Computed values

* chalcopyrite BeGeP₂, compare: mixture: RPBE against the same mixture relaxed again E_RPBE(compound) − E_RPBE(competing-phase mixture) -32 meV atom⁻¹